MgO–SiO₂ glass (59 mol% MgO, 41 mol% SiO₂) was studied in DFT (r2SCAN) (remark: a learned potential made the glass), where its energy of formation per atom equals -2.931 eV per atom. Within r²SCAN+rVV10, Se₃₉Ge₃₂Te₂₉ glass (remark: a learned potential made the glass) is found to have an isochoric specific heat capacity from harmonic phonons at 500 K of 0.269 kJ/(kg K) and an isochoric specific heat capacity from harmonic phonons at 600 K of 0.271 kJ/(kg K).